Calculated properties

compound; space group; theory; result; observed
Li₆AlP₃; Cm, No. 8; LAK; "ρ 1.79 g/cc; E_compound − E_competing phases 34 meV per atom"; -
TmScPt₄Sn₂; P4/mmm, No. 123; DFT-PBE; "ρ 13.61 g/cc; Fermi-level density of states 0.49 per eV per atom"; -
cubic rubidium trichloromanganate; -; r²SCAN+U; "ρ 3.14 g/cc; E_compound − E_competing phases -7 meV per atom"; RbMnCl3 (hexagonal, hexagonal BaTiO3 type, P63/mmc): density = 3.09 g/cm³ (pycnometry)
bismuth chromite; R3c, No. 161; DFT (r2SCAN); "ρ 8.62 g/cc; E_compound − E_competing phases 21 meV per atom; cohesive energy 4.70 eV atom⁻¹"; BiCrO3 (perovskite, C2/c): density = 8.715 g/cm³ (from unit-cell volume)